{"formula": "wurtzite AlN co-doped with Ga (4.17% of cation sites) and La (4.17% of cation sites)", "case": "fully relaxed Al44Ga2La2N48 supercell, one special quasi-random structure", "xc": "HSE", "remark": "this method missed its lab check", "theoretical band gap Eg (counting any defect levels) [eV]": 4.64}
{"formula": "stack of α-In2Se3-type In2S3 (fourfold side down), α-In2Se3-type In2S3 (fourfold side up) and α-In2Se3-type In2S3 (fourfold side up) (bottom to top) in AbBcA BaCcB CbAaC stacking", "case": "stacking listed bottom to top, anions in uppercase", "xc": "HSE06 on r2SCAN+rVV10 geometries", "remark": "not checked against measurements", "theoretical band gap Eg [eV]": 0.34}
{"formula": "antipolar orthorhombic ZrO2 (Pbca) with 12.5 cat.% Al, 6.25 cat.% Ge and charge-compensating oxygen vacancies (3.12% of O sites)", "case": "fully relaxed Zr26Al4Ge2O62 supercell, one special quasi-random structure", "xc": "LDA", "remark": "not checked against measurements", "theoretical band gap Eg (counting any defect levels) [eV]": 3.38}
{"formula": "P21/c HfO2 with 18.8% of the cations replaced by Ge", "case": "fully relaxed Hf26Ge6O64 supercell, one special quasi-random structure", "xc": "LDA", "remark": "not checked against measurements; the monoclinic phase is strongly distorted", "theoretical band gap Eg (counting any defect levels) [eV]": 3.44}
{"formula": "polar orthorhombic (Pca21) Hf0.5Zr0.5O2 with Al on 12.5% of the cation sites and F on 6.25% of the anion sites", "case": "unstressed, one Hf14Zr14Al4O60F4 SQS, uniform polarization inversion, SA-type oxygen displacement across the cation planes, Pbcm structure on the path", "xc": "HSE06 on r2SCAN+rVV10 geometries", "remark": "a more distorted form of the stress-free polar phase is lower", "theoretical band gap Eg (at the transition state) [eV]": 5.46}
{"formula": "Hf0.5Zr0.5O2 in the monoclinic P21/c phase with cation-site fractions of 12.5% Al and 6.25% Ge and a compensating O-site vacancy fraction of 3.12%", "case": "fully relaxed Hf13Zr13Al4Ge2O62 supercell, one special quasi-random structure", "xc": "HSE", "remark": "not checked against measurements", "theoretical band gap Eg (counting any defect levels) [eV]": 5.20}
{"formula": "antipolar orthorhombic Hf0.5Zr0.5O2 (space group Pbca) in which gallium substitutes for 3.12% of the cations and fluorine for 1.56% of the anions", "case": "fully relaxed Zr16Hf15GaO63F supercell, one special quasi-random structure", "xc": "HSE06 on r2SCAN+rVV10 geometries", "remark": "not checked against measurements", "theoretical band gap Eg (counting any defect levels) [eV]": 5.58}
{"formula": "layered hexagonal (held flat) AlN with B on 16.7% of the cation sites", "case": "clamped to the wurtzite phase's (0001) plane at -1% biaxial strain, one quasi-random Al40B8N48 cell", "xc": "HSE06 on r2SCAN+rVV10 geometries", "remark": "this method missed its lab check", "theoretical band gap Eg (counting any defect levels) [eV]": 4.47}
{"formula": "6.25 cat.% Al-doped tetragonal (P42/nmc) HfO2 with charge-compensating vacancies on 1.56% of the oxygen sites and the dopants filling consecutive cation planes perpendicular to the c axis of the polar phase", "case": "variable-cell relaxation to zero stress, Hf30Al2O63 supercell", "xc": "HSE06 on r2SCAN+rVV10 geometries", "remark": "not checked against measurements; the tetragonal cell is distorted, and is tetragonal only on average", "theoretical band gap Eg (counting any defect levels) [eV]": 5.96}
{"formula": "orthorhombic Pca2_1 ZrO2 with Gd and Sc on 3.12% and 3.12% of the cation sites and compensating V_O on 1.56% of the O sites", "case": "zero external stress, single Zr30GdScO63 SQS cell, concerted ferroelectric switching via tetragonal geometry", "xc": "HSE06 on r2SCAN+rVV10 geometries", "remark": "4f levels left out", "theoretical band gap Eg (at the transition state) [eV]": 5.22}
{"formula": "antipolar orthorhombic HfO2 (space group Pbca) in which niobium substitutes for 3.12% of the cations and nitrogen for 1.56% of the anions", "case": "fully relaxed Hf31NbO63N supercell, one special quasi-random structure", "xc": "r²SCAN", "remark": "not checked against measurements", "theoretical band gap Eg (counting any defect levels) [eV]": 3.68}
{"formula": "5-layer stack of MoS2 in AbA BcB CbC BcB CbC stacking", "case": "stacking listed bottom to top, anions in uppercase", "xc": "optB86b-vdW", "remark": "not checked against measurements", "theoretical band gap Eg [eV]": 0.98}
{"formula": "wurtzite GaN alloyed with B at 16.7% of the cation sites", "case": "(0001) epitaxial film, biaxial strain of +3%, alloy modelled by one Ga40B8N48 SQS, spatially uniform P reversal passing through hexagonal BN-like layers", "xc": "HSE06 on r2SCAN+rVV10 geometries", "theoretical band gap Eg (at the transition state) [eV]": 2.57}
{"formula": "perovskite-phase SrHfO3 with Hf and O vacancies (1 and 2, respectively, per 8 formula units)", "case": "most stable of the configurations tested, unstressed, P1 space group", "xc": "HSE06 on r2SCAN+rVV10 geometries", "remark": "not checked against measurements", "theoretical band gap Eg [eV]": 4.43}
{"formula": "perovskite SrTiO3 with 1 La for Sr and 1 Al for Ti in 4 formula units", "case": "lowest arrangement found, (110) film at 0% biaxial strain, space group P1", "xc": "HSE06 on r2SCAN+rVV10 geometries", "remark": "not checked against measurements; for one orientation of the dopants; its symmetry isn't settled", "theoretical band gap Eg [eV]": 3.51}
{"formula": "180° wall with an (110) wall plane in the polar o-phase (Pca2_1) of HfO2", "case": "a twin that exchanges a and b, by the operation (b,-a,-c)", "xc": "HSE06 on r2SCAN+rVV10 geometries", "remark": "not checked against measurements", "theoretical band gap Eg (of a single domain, on the supercell's k-mesh) [eV]": 6.13, "theoretical band gap Eg (with the walls, on the supercell's k-mesh) [eV]": 6.02, "valence-band edge shift with respect to the single domain [eV]": 0.03, "conduction band offset relative to a single domain [eV]": -0.08}
{"formula": "non-polar orthorhombic (Pbcn) HfO2 with Zr on 50% of the cation sites, with the dopants filling adjacent cation planes in turn, normal to the polar phase's c axis", "case": "variable-cell relaxation to zero stress, Hf16Zr16O64 supercell", "xc": "HSE06 on r2SCAN+rVV10 geometries", "theoretical band gap Eg (counting any defect levels) [eV]": 6.26}
{"formula": "TiO2:Ca,F (rutile, 1 Ca_Ti + 2 F_O in 16 f.u.)", "case": "most stable of the configurations tested, unstressed, P1 space group", "xc": "GGA-PBEsol", "remark": "not checked against measurements; the rutile cell can't hold a distortion that may lower it", "theoretical band gap Eg [eV]": 1.99}
{"formula": "Be-doped rock-salt MgO (1 Be replacing Mg in 16 formula units)", "case": "-2% biaxially strained (111) film, Cm structure", "xc": "DD-PBE0 on r2SCAN+rVV10 geometries", "remark": "not checked against measurements", "theoretical band gap Eg [eV]": 8.19}
{"formula": "P42/nmc ZrO2 with 6.25 cation% Ge layered plane by plane into adjacent cation planes normal to the polar phase's c-axis", "case": "variable-cell relaxation to zero stress, Zr30Ge2O64 supercell", "xc": "LDA", "remark": "not checked against measurements", "theoretical band gap Eg (counting any defect levels) [eV]": 4.05}
{"formula": "perovskite-type SrTiO3 in which lanthanum replaces 4 of the strontium atoms and gallium replaces 4 of the titanium atoms in 8 formula units", "case": "single SQS, zero stress, space group P1", "xc": "DD-PBE0 on r2SCAN+rVV10 geometries", "remark": "not checked against measurements", "theoretical band gap Eg [eV]": 4.22}
{"formula": "O-deficient orthorhombic Pca2_1 HfO2 with uncompensated vacancies on 1.56% of the O sites", "case": "(111) film at +2% biaxial strain, Hf32O63 cell, uniform polarization reversal with the polar and spacer layers swapping roles", "xc": "HSE06 on r2SCAN+rVV10 geometries", "remark": "another path to the same state is lower", "theoretical band gap Eg (at the transition state) [eV]": 2.84}
{"formula": "tetragonal (P42/nmc) phase of Hf0.5Zr0.5O2 doped with Bi on 18.8% of cation sites, with 4.69% of the O sites vacant for charge compensation", "case": "fully relaxed Hf13Zr13Bi6O61 supercell, one special quasi-random structure", "xc": "r²SCAN", "remark": "not checked against measurements; the tetragonal cell is distorted, and is tetragonal only on average", "theoretical band gap Eg (counting any defect levels) [eV]": 3.89}
{"formula": "polar orthorhombic (Pca21) HfO2 with Sr on 3.12% of the cation sites and compensating vacancies on 1.56% of the O sites", "case": "(001) film at -1% biaxial strain, one quasi-random Hf31SrO63 cell", "xc": "HSE06 on r2SCAN+rVV10 geometries", "remark": "not checked against measurements", "theoretical band gap Eg (counting any defect levels) [eV]": 5.34}